- AlSb in F-43m, interstitial Cu: hybrid DFT (HSE06) (remark: a lower state may be missing; the guest may have taken a host atom's site; a further charge may be stable; this method missed its lab check) lowest stable charge state -1 e
- SiHF3(ads) on W(110): optB88-vdW//rev-vdW-DF2 (remark: the same calculation in rev-vdW-DF2 missed its lab check on binding energies; some starts fell apart, so it may be short-lived) harmonic Gibbs free energy of adsorption at 10 Pa and 200 °C 0.81 eV, harmonic Gibbs free energy of adsorption at 10 Pa and 300 °C 1.03 eV, harmonic Gibbs free energy of adsorption at 10 Pa and 400 °C 1.24 eV
- initially bare Ru(0001), after adsorbing 15.9 F per nm², removal of one surface atom as RuF5(g), 0.76 nm² cell: r2SCAN+rVV10 (remark: not checked against measurements; an upper bound) ΔE_removal at the most favorable site found, with any ligands drawn from the surface 4.14 eV
- first intermediate in the aqueous cleavage of the Si-Ge bond of Si(GeH3)F2-GeH3 (a cluster model of SiGe) by F⁻, 3 further explicit waters, etchant at 1 mol/L, associative path; at this point: adduct: ωB97M-V/SMD//B3LYP-D4 Si-Ge Wiberg bond order (bond to the leaving group) 0.91, intrinsic atomic orbital (IAO) charge on the Si center 1.29 e, intrinsic atomic orbital (IAO) charge of the departing germanium 0.15 e
- a-InGaO (In:Ga = 3:1), H atom (neighbours Ga at 1.76 Å (which has 4 O), In at 1.86 Å (4 O); nearest O at 2.58 and 2.61 Å) at an O vacancy holding one H (charge +1; as H on metal; the missing O was bonded to 1 In and 2 Ga; nearest metals Ga at 2.1 Å, In at 2.3 Å, Ga at 2.7 Å, Ga at 3.3 Å and In at 3.5 Å): DFT (r2SCAN) (remark: such values missed their lab check, which had only other elements; a learned potential made the glass) ²H quadrupole coupling C_Q (eQV_zz/h) 0.045 MHz, asymmetry parameter η of the electric field gradient tensor 0.81
- La in place of Ga at the 180° domain wall on (21-30) in wurtzite GaN, an IDB* with a kink every 2½ cells, whose step moves those kinks, charge 0, one defect per 87 Å² of wall: HSE06 on r2SCAN+rVV10 geometries (remark: not checked against measurements) barrier to the wall stepping through the defect in the more favorable direction 0.827 eV, activation energy of the single wall step that crosses the defect, taken in the harder direction 0.855 eV, overall barrier to wall passage through the defect, lower-barrier direction 1.325 eV, maximum cumulative energy rise as the domain wall passes the defect, harder direction 1.412 eV, clean-wall barrier for an equal wall area 1.137 eV
- otherwise H-covered Ge(110), band of the antisymmetric Si-Cl stretch of Cl bonded to Si (one mode per cell) at the reacting site after the step SiH2Cl2(g) → SiHCl2* + H* (at two bonded surface atoms (bare Ge and bare Ge)), 1.4 nm² cell: r2SCAN+rVV10 (remark: the product may have lower forms) ν̃_harm 557 cm⁻¹, vibrational wavenumber in the harmonic approximation with hydrogen exchanged for deuterium 540 cm⁻¹
- rutile TiO2 with 1 Be for Ti and 1 W for Ti in 8 formula units, lowest arrangement found, stress-free, space group P1, the ideal rutile cell's axes a ≤ b: PBEsol on r2SCAN+rVV10 geometries (remark: not checked against measurements; the rutile cell is partly reconstructed) average titanium Born charge along a 5.60 e, average Z*_bb(Ti) 5.73 e, average c-axis Born charge of titanium 6.37 e, average tungsten Born charge along a 8.14 e, average Z*_bb(W) 8.29 e, average c-axis Born charge of tungsten 7.02 e
- H-free amorphous silicon oxycarbide with 9 at.% C (Si42C10O64 model), one CO2 molecule, at one cell's lowest site, centred 2.91 Å from the nearest atom of the undisturbed glass, closest contact C to O 2.93 Å: r2SCAN on r2SCAN+rVV10 geometries (remark: not checked against measurements; the glass is a bond-switching model; for the intact gas, which may also react with the glass) dissolution energy (referenced to the free gas, negative if favorable) -0.24 eV
- Pd2Si in P-62m: DFT (r2SCAN) (remark: not checked against measurements) bulk ballistic conductance per unit area along [11-20] at 300 K 0.357 ×10¹⁵ S/m²
- HfO2 in P4_2/nmc, magnesium dopant on a hafnium site (Mg_Hf), in the growth that favours it most, with chemical potentials relative to the elements of -4.85 eV for Mg and -9.07 eV for Hf: r2SCAN with HSE06 band edges (remark: not checked against measurements) defect formation energy at the valence band maximum (q = +2) 0.95 eV, defect formation energy at the valence band maximum (q = +1) 1.92 eV, defect formation energy at the valence band maximum (q = 0) 2.69 eV, defect formation energy at the valence band maximum (q = -1) 4.67 eV, defect formation energy at the valence band maximum (q = -2) 5.59 eV, ΔH_f (E_F = E_VBM + E_g/2) -0.77 eV
- alpha-quartz SiO2 in P3221, interstitial O next to interstitial O, in its lowest form at each charge: DD-r2SCAN (remark: the supercell may bias an open shell's anisotropy; not checked against measurements) dΔE_f/dε for (001) in-plane biaxial strain (positive in tension), q = -1, ε_F = 0 at the VBM -186 meV/%, strain derivative of the defect formation energy for uniaxial stress along [100] (tensile strain positive), charge state -1, E_F at the VBM, minimum over defect orientations -115 meV/%, max. dE_f/dε over orientations (uniaxial stress ∥ [100], tensile ε > 0, q = -1, E_F = E_VBM) -60 meV/%
- bare Mo(110), reaction Ru(EtCp)2 → C14H17Ru* + H* (by C-H scission; Ru(EtCp)2 = bis(ethylcyclopentadienyl)ruthenium) at a full inhibitor layer of butylphosphonic acid (bound by BuPO3H2 → PC4H10O3* + ½ H2; 5.9 per nm²), less one molecule per cell,, 1.54 nm² cell: r2SCAN+rVV10 (remark: not checked against measurements; a structure isn't fully relaxed; from a constrained structure, not a true saddle; the reference layer relaxed to a lower form) TS energy relative to separated reactants 3.62 eV, activation barrier relative to the adsorbed state 4.28 eV, change in transition-state energy on inhibition, inhibited minus uninhibited, most favourable site on each surface 6.71 eV
- single Nb atom on freestanding 1T-HfSe2 monolayer with one Se vacancy in the top Se layer, where it lands from below: r2SCAN+rVV10 (remark: the spin state depends on the k-mesh) Hirshfeld moment on Nb 0.11 Bohr magnetons, spin moment of the whole cell (N↑ − N↓) 1 Bohr magnetons
- gaseous BrCN⁻, doublet, anion of: cyanogen bromide: ωB97X-D3(BJ) Hirshfeld charge of the bromine atom -0.41 e, Hirshfeld charge of the carbon atom -0.17 e, Hirshfeld charge of the nitrogen atom -0.42 e, Br Hirshfeld spin population 0.58, C Hirshfeld spin population 0.41, N Hirshfeld spin population 0.01
- c-Si, interstitial boron atom (B_i), charge -1, C1 but nearly Cs symmetry: PBEsol at r2SCAN's lattice mean B–Si distance over 2 neighbors of the defect B atom in a 64-site cell with one k-point 1.978 Å